First-principles data

zinc blende SiGe, Co-on-Si substitution (Co_Si), an ordered alloy, charge 0, spin 1/2, about C3v symmetry, nucleus: Si with 4 Ge at 2.40 to 2.41 Å, 3.89 Å from the atom with the most spin, mean of 6 alike by r2SCAN on HSE06 geometries (remark: may be spin-contaminated) -> N↑ − N↓ in the atom's Voronoi cell -0.016 electrons
rock salt AlN with Be on 8.33% of the cation sites and Zr on 8.33% of the cation sites, stress-free, one quasi-random Al40Be4Zr4N48 cell by r2SCAN+rVV10 (remark: this method missed its lab check) -> energy relative to the wurtzite phase 274.6 meV per formula unit
reaction Mo(N(CH3)2)4(NH)* + H* → Mo(N(CH3)2)3(NH)* + HN(CH3)2* on Mo/N-terminated β-Mo2N(001) by rev-vdW-DF2 (remark: this method puts whole depositions too far uphill) -> ΔEr (each adsorbed species calculated separately) -0.92 eV
layered hexagonal AlN co-doped with 16.7 cat% Be and 16.7 cat% Sn, held flat, cell and ions relaxed to zero stress, single Al32Be8Sn8N48 SQS cell by HSE06 on r2SCAN+rVV10 geometries (remark: not checked against measurements) -> valence-band maximum relative to that of the wurtzite phase, aligned at the anions 1.30 eV, shift of the conduction band minimum from its wurtzite-phase value, referenced to the anions 0.27 eV